DFT results

Q: What does r2SCAN+rVV10 give for a neutral S atom on Si's site in clean Si(001)-2×1, strained by +3.0% in its plane (2.51 nm² cell) (remark: a bare dimer is flat rather than buckled in some state; on this stretched face a flat dimer may be lower; the reference's carrier lies at the surface, so it depends on that one's depth)?
A: The average S–host bond length in the topmost atomic layer is 2.36 Å and the average length of the S–host bonds in the third atomic layer, directly beneath a dimer row is 2.38 Å.

Task: estimate the r2SCAN+rVV10 result for a neutral S atom on Ge's site in unpassivated Ge(111)-2×2 surface with germanium adatoms (1.66 nm² surface cell) (remark: the dopant has lost some of that site's bonds).
Answer: mean length of the S atom's bonds to the host (in an adatom's place) 2.57 Å